crystal	system	theory	remark	¹⁷O quadrupole coupling C_Q (eQV_zz/h) [MHz]	electric-field-gradient (EFG) asymmetry η
amorphous InGaZnO4	O atom (bonded to 2 In and 2 Zn; 3.42 Å from the defect) at interstitial H (charge -1; as a hydroxyl; nearest metals Ga at 2.3 Å, Ga at 2.4 Å, Zn at 2.4 Å, In at 2.6 Å and Zn at 2.7 Å)	DFT (r2SCAN)	such values missed their lab check; a learned potential made the glass; it may ionize in a larger cell; metals trap two of the electrons, and in HSE06 such forms are almost never as stable as charge +1; includes a lasting rearrangement of the glass	3.33	0.67